Computed values

3C-SiC (F-43m), Fe atom occupying a Si lattice site (Fe$_{\mathrm{Si}}$), 3C polytype, charge +2, spin 1, about Td symmetry, nucleus: C with 4 Si at 1.87 to 1.90 Å, 3.62 Å from the atom with the most spin, mean of 12 alike by r2SCAN on HSE06 geometries (remark: may be spin-contaminated; in a test radical the isotropic part was over 25% off the all-electron value) → isotropic HFCC for ¹³C 0.47 MHz, ¹³C anisotropic hyperfine parameter b (A∥ = a + 2b) 0.65 MHz
C (Fd-3m), S on C's site next to interstitial C, charge +1, spin 1/2, about C1 symmetry, nucleus: C with 3 C at 1.43 to 1.53 Å and 1 S at 1.65 Å, 2.19 Å from the atom with the most spin by r2SCAN on HSE06 geometries (remark: in a test radical the isotropic part was over 25% off the all-electron value) → isotropic HFCC for ¹³C 60.3 MHz, ¹³C anisotropic hyperfine parameter b (A∥ = a + 2b) 5.01 MHz